SiO2(101) (α-cristobalite, 4.9 single silanols/nm²), band of the symmetric N-C stretch of CH3 bonded to N (one mode per cell) at the reacting site before the step O-Hf(C5H5)(NMe2)(OH)* + H2O → O-Hf(C5H5)(OH)2* + HNMe2 (earlier: HfCp(NMe2)3 binds at O-H and loses NMe2 as HNMe2, then H2O replaces the grafted group's NMe2 with OH, releasing HNMe2), 1.6 nm² cell
functional: rev-vdW-DF2
mean bond distance of the stretching bonds: 1.463 Å

β-Si3N4(0001) with 6.0 NH2/nm² and 6.0 NH/nm², band of the symmetric N-H stretch of weakly hydrogen-bonded NH2 bonded to Si (2 modes per cell) at the reacting site after the step N-H* + SiPh(OMe)3 → N-SiPh(OMe)2* + MeOH, 1.5 nm² cell
functional: rev-vdW-DF2
remark: the product may have lower forms
mean bond distance of the stretching bonds: 1.023 Å

a-InGaZnO4 with 6.9 surface OH sites per nm², band of the antisymmetric Si-Cl stretch of Cl bonded to Si (3 modes per cell) at the reacting site before the step O-H* + O-Si(SiCl3)Cl2* → (O)2Si(SiCl3)Cl* + HCl (earlier: Si2Cl6 binds at O-H and loses Cl as HCl; SiCl3 = trichlorosilyl), 1.2 nm² cell
functional: PBEsol
remark: one small patch, and a learned potential made the glass
mean bond distance of the stretching bonds: 2.053 Å